Computed values

Within a mean-field microkinetic model on r²SCAN+rVV10//rev-vdW-DF2 (worse than guessing on published processes), Ir growth on Ir(211) by thermal ALD, half-cycle A: IrF₆, half-cycle B: NH₃ (doses: 10 Pa for 2 s then 100 Pa for 10 s, with 5 s purges) (remark: this model missed its lab check; every site acts as a step edge in the model; no growth of Ir; that may be false, as this functional puts deposition too far uphill) is found to have a net Ir growth per cycle (100 °C) of -0.087 atoms/nm².
The recoil ejection of F from the surface of surface formed when 3.4 F atoms per nm² are added to clean Si(100) with p(2×2) dimer buckling (fluorine at the very top of the slab, attached through 1 F–Si bond, recoiling perpendicularly outward, 0 K, 1.18 nm² cell) was studied in r2SCAN (remark: Bader's method divides the host's own bonds unreliably), where its mean Bader charge of the Si bonded to it (before the kick) equals 0.83 e.
C on B's site in h-BN (P63/mmc) (at the measured lattice, charge 0, spin 1/2, about C3v symmetry, nucleus: N with 3 B at 1.44 to 1.45 Å, 3.24 Å from the atom with the most spin) was studied in r²SCAN on HSE06 geometries, where its quadrupole coupling eQVzz/h of ¹⁴N equals -0.02 MHz and its net spin on the atom (in its Voronoi cell) equals 0.004 electrons.
Within ωB97M-V//PBE0-D3(BJ), the gas-phase reaction ZrCp2(OiPr)2 → ZrCp2(OH)(OiPr) + propene (remark: not checked against measurements) is found to have an activation enthalpy at 298 K (one step) of 263.0 kJ/mol, a Gibbs energy of activation at 298 K and 1 bar (one step) of 260 kJ/mol, a Gibbs energy of activation at 500 K and 1 bar (one step) of 258 kJ/mol and a Gibbs energy of activation at 700 K and 1 bar (one step) of 256 kJ/mol.
Within ωB97M-V//PBE0-D3(BJ), the gas-phase reaction Mo(Me-amd)3 + H2 → MoH(Me-amd)2 + HMe-amd (Me-amd: N,N'-dimethylacetamidinato) (remark: not checked against measurements) is found to have a reaction enthalpy at 298 K of 132.4 kJ/mol, a Gibbs energy of reaction at 298 K and 1 bar of 116 kJ/mol, a Gibbs energy of reaction at 500 K and 1 bar of 101 kJ/mol and a Gibbs energy of reaction at 700 K and 1 bar of 86 kJ/mol.
An O atom (bonded to 1 In, 1 Ga and 1 Zn; 3.28 Å from the defect) at interstitial H (charge -1; as H on metal; nearest metals In at 1.8 Å, Ga at 1.9 Å, Ga at 2.5 Å, Ga at 2.8 Å and In at 3.8 Å) in a-InGaZnO₄ cooled at a rate of 3 × 10¹² K/s was studied in r2SCAN (remark: not checked against measurements; a learned potential made the glass; usually not the lowest form at this charge; includes a lasting rearrangement of the glass; without the cell's charged background, about 0.2 eV higher per unit of positive charge; with the core hole its sign may differ), where its initial-state O 1s binding-energy shift (relative to its element's mean in the defect-free film) equals -0.44 eV and its initial-state O 1s binding-energy shift (relative to the same atom without the defect) equals -0.03 eV.
Within DD-r²SCAN, the Fe_Al defect in α-aluminum(III) oxide (total magnetic moment 3 μB for q = +2 and 2 μB for q = +1) is found to have a mass-weighted displacement ΔQ between the charge states (+2/+1) of 0.86 amu^½ Å and a largest displacement of an atom between the charge states (+2/+1) of 0.06 Å.
Within detailed balance with unit sticking on rev-vdW-DF2, Al(CH₃)₂F(ads) on Rh(111) (remark: this method missed its lab check on binding energies; some starts fell apart, so it may be short-lived) is found to have a log10 of the desorption rate constant in s⁻¹ (200 °C) of -2.5, a log10 of the desorption rate constant in s⁻¹ (300 °C) of 0.9 and a log10 of the desorption rate constant in s⁻¹ (400 °C) of 3.3.
The reaction SiH2* → SiH* + H* (decomposition of an adsorbed fragment; the group's H moves to a surface Si atom that is bonded to its site) bridging neighbouring atoms of two dimers in one row (Si and Si) on Si(001)-2×1 surface with a single subsurface Ge atom beneath the reactive site, otherwise clean (surface cell area 2.36 nm²) was studied in transition-state theory on HSE06-D3(BJ)//r²SCAN+rVV10 (remark: r2SCAN+rVV10 missed its lab check on barriers; a state with two lone dangling bonds may have a lower, spin-polarized form), where its log10 of the rate constant of crossing the barrier in s⁻¹ (400 °C) equals 5.7, its log10 of the rate constant of crossing the barrier in s⁻¹ (600 °C) equals 7.4, its log10 of the rate constant of crossing the barrier in s⁻¹ (800 °C) equals 8.5 and its log10 of the rate constant of crossing the barrier in s⁻¹ (1000 °C) equals 9.2.
Within r²SCAN+rVV10 + harmonic transition-state theory on rescaled rev-vdW-DF2 geometries and vibrations, upward diffusion of subsurface hydrogen at the Al/Rh-terminated (110) facet of RhAl (the most weakly bound atom of an adsorbed layer of 10.6 H atoms/nm² (8 per cell), with the others left on the surface, from its most stable site up to 2.15 Å deep to that on the surface, no tunneling) (remark: not checked against measurements; rough, as the saddle is mainly a motion of other atoms) is found to have a log10 of the rate constant in s⁻¹ (200 °C) of 13.0, a log10 of the rate constant in s⁻¹ (300 °C) of 13.1 and a log10 of the rate constant in s⁻¹ (400 °C) of 13.1.
gaseous PH(OMe) (name: hydrido(methoxo)phosphorus) was studied in binary-encounter-Bethe (BEB) theory on Hartree-Fock orbitals with an ωB97M-V threshold (remark: not checked against measurements), where its total electron-impact ionization cross section at 10 eV equals 0.256 Å², its total electron-impact ionization cross section at 12 eV equals 0.622 Å², its total electron-impact ionization cross section at 15 eV equals 1.41 Å², its total electron-impact ionization cross section at 20 eV equals 2.98 Å², its total electron-impact ionization cross section at 30 eV equals 5.49 Å² and its total electron-impact ionization cross section at 50 eV equals 7.55 Å².
The etch step (*O)2SiF2 + HF(g) + NH3(g) → (*O)SiF3 + *OH + NH3(g) (HF breaking the Si-O back bond, with NH3 as the proton's relay) on α-quartz SiO₂(0001) with a surface F density of 9.7 nm⁻² (1.44 nm² supercell) was studied in r²SCAN+rVV10 (remark: the saddle covers only a later part of the step; charges from the smooth valence density), where its Bader charge of the reacting O atom at the transition state equals -1.51 e, its Bader charge of the reacting Si atom at the transition state equals 3.28 e, its Bader charge of the reacting F atom at the transition state equals -0.84 e and its Bader charge of the reacting N atom at the transition state equals -1.26 e.
Within HSE06 on r²SCAN geometries, a Ga atom (bonded to 5 O; 3.75 Å from the defect) at interstitial H (charge -1; as a hydroxyl; nearest metals Zn at 2.4 Å, In at 2.6 Å, In at 2.7 Å, In at 2.7 Å and In at 2.8 Å) in amorphous InGaZnO_x (In/Ga/Zn molar ratio 5/1/3) (remark: such values missed their lab check; a learned potential made the glass; it may ionize in a larger cell; metals trap two of the electrons, and in HSE06 such forms are almost never as stable as charge +1) is found to have a quadrupole coupling C_Q of ⁷¹Ga of -26.3 MHz.
Within r²SCAN+rVV10, a parallel bilayer of SnS2 on H-MoTe2 with its upper layer shifted 7/12 of the cell's long diagonal from AbA AbC stacking (sites lettered from the bottom, anions in capitals, strained to a common lattice, AbA BcA is at 1/3) (remark: not checked against measurements; rough, as the gap is nearly or fully closed) is found to have an energy relative to AbA BcA stacking of 28.98 meV per unit cell, an interlayer spacing between the facing atomic planes of 3.437 Å and an electrostatic potential step (vacuum above minus below) of -19.1 mV.
The reaction 1/2 I2(g) → I(surface) on clean Pt(111) surface after uptake of 7.5 I atoms/nm² (surface unit cell of 0.80 nm²) was studied in RPBE//r²SCAN+rVV10 (remark: r2SCAN+rVV10 missed its lab check; a rebuilt layer, which a real surface needn't reach; r2SCAN+rVV10's magnetism here may be an artefact), where its mean reaction energy (from zero up to this coverage) equals -0.65 eV and its mean reaction energy (from 5.0 per nm² up to this coverage) equals -0.08 eV.
Within PBEsol on r²SCAN geometries, an extra Y atom in amorphous Si4O5N2 (mean over cells' lowest sites) (remark: not checked against measurements; a learned potential made the glass; an electronic state is unsure) is found to have a transition level above valence band (+1/0) of 2.41 eV.
Within HSE06 on r²SCAN geometries, an O atom (bonded to 1 In, 1 Ga and 2 Zn at 1.87 to 2.17 Å) in amorphous InGaZnO_x (In/Ga/Zn molar ratio 1/1/2) (no defects, quench #4) (remark: such values missed their lab check; a learned potential made the glass) is found to have a quadrupole coupling C_Q of ¹⁷O of 2.50 MHz.
Within PBEsol, monoclinic (P21/c) Hf₀.₅Zr₀.₅O₂ with Gd on 12.5% and Ge on 6.25% of cation sites and compensating vacancies on 3.12% of O sites (cell and ions relaxed to zero stress, single Hf₁₃Zr₁₃Gd₄Ge₂O₆₂ SQS cell) (remark: not checked against measurements) is found to have a shortest edge of the pseudocubic cell of 5.172 Å, a middle edge of the pseudocubic cell of 5.201 Å and a longest edge of the pseudocubic cell of 5.293 Å.
Within harmonic transition-state theory on RPBE//rev-vdW-DF2, the bond-breaking step that turns adsorbed Al(C₂H₅)₃Cl into adsorbed Al(C₂H₅)₃ plus chlorine adatom on Al/Ni-terminated NiAl(110) (remark: only an estimate, as no saddle converged) is found to have a log10 of the forward rate constant in s⁻¹ (200 °C) of 9.3, a log10 of the forward rate constant in s⁻¹ (300 °C) of 10.1, a log10 of the forward rate constant in s⁻¹ (400 °C) of 10.6 and a log10 of the backward rate constant in s⁻¹ (300 °C, per site at unit coverages) of 11.1.
Within RPBE on rescaled r²SCAN geometries, a free-standing 1.06 nm thick (110) film of IrAl (Pm-3m) (5 atomic layers, 300 K, current along [1-10]) (remark: not checked against measurements) is found to have a ballistic conductance per width (Fermi level shifted by -0.2 eV) of 7.26 G₀/nm, a ballistic conductance per width (Fermi level shifted by -0.1 eV) of 7.19 G₀/nm, a ballistic conductance per width (Fermi level shifted by +0.1 eV) of 6.77 G₀/nm and a ballistic conductance per width (Fermi level shifted by +0.2 eV) of 6.12 G₀/nm.
A nearest-neighbor As_Ga–C_As pair in zinc blende gallium monoarsenide (charge -1, C3v symmetry, atom: the defect's C, with 3 Ga and 1 As as neighbours) was studied in r2SCAN (remark: the cell may be too small), where its on-site force constant (stiffest axis, with all other atoms held) equals 12.1 eV/Å², its on-site force constant (middle axis, with all other atoms held) equals 12.1 eV/Å² and its on-site force constant (softest axis, with all other atoms held) equals 8.39 eV/Å².
the W (bcc) Sigma 11 CSL grain boundary (symmetric tilt, plane (332), rotation axis [11̄0]) was studied in r2SCAN, where its radius of the largest interstitial hole, to the nearest nucleus equals 2.06 Å.
Within rev-vdW-DF2//r²SCAN+rVV10, the reaction O-H* + MoO2Cl2 → O-MoO2Cl* + HCl at a full inhibitor layer of ethanol (bound by EtOH + OH* → C2H5O* + H2O; 4.1 per nm²), less one molecule per cell, on a-TiO₂ with an OH site density of 4.1 sites/nm² (1.46 nm² surface unit cell) (remark: not checked against measurements; from a constrained structure, not a true saddle; one patch of a glass that a learned potential made; the products lie above the transition state) is found to have a transition-state energy (relative to the separated reactants) of -0.08 eV and a shift of the transition-state energy by the inhibitor (inhibited less uninhibited surface, each at its best site) of 0.54 eV.
The Y_Al defect in 2H-aluminium nitride (lowest formation energy configuration for each q) was studied in HSE06 (remark: not checked against measurements), where its change in formation energy at a hydrostatic volume change of -1.5% (charge 0) equals 251 meV, its change in formation energy at a hydrostatic volume change of +1.5% (charge 0) equals -244 meV, its change in formation energy at -2% biaxial strain in the (001) plane (charge 0) equals 570 meV, its change in formation energy at +2% biaxial strain in the (001) plane (charge 0) equals -592 meV, its change in formation energy at -1% strain under uniaxial stress along [100] in the most favourable orientation (charge 0) equals 101 meV and its change in formation energy at +1% strain under uniaxial stress along [100] in the most favourable orientation (charge 0) equals -107 meV.